Computed values

## amorphous In-Ga-Zn oxide (In:Ga:Zn = 5:1:3), O atom (neighbours Ga at 1.88 Å (which has 4 O), Zn at 1.89 Å (3 O), Zn at 1.93 Å (4 O); 2.51 Å from the defect) at an O vacancy holding one H (charge -1; as H on metal; the missing O was bonded to 2 In and 2 Zn; nearest metals In at 1.7 Å, In at 2.0 Å, Zn at 2.3 Å, Zn at 2.9 Å and Ga at 3.6 Å)
HSE06 ΔSCF on r2SCAN geometries results
remark: not checked against measurements; a learned potential made the glass; it may ionize in a larger cell; metals trap two of the electrons, and in HSE06 such forms are almost never as stable as charge +1; without the cell's charged background, about 0.2 eV higher per unit of positive charge
core-level O 1s binding-energy shift (relative to its element's mean in the defect-free film): -0.28 eV

## reactant complex of the gas-phase reaction Mo(MeCp)(CO)2(NO) + SiH(OSiH3)3 → MoH(CO)2(NO) + Si(OSiH3)3(cyclo[C(CH3)CHCHCHCH]), singlet; second reactant: a molecular model of a hydride; surface modeled: silica
PBE0-D3(BJ)//ωB97X-D3(BJ) results
remark: not checked against measurements
enthalpy at 298 K relative to the separated reactants: -23.9 kJ/mol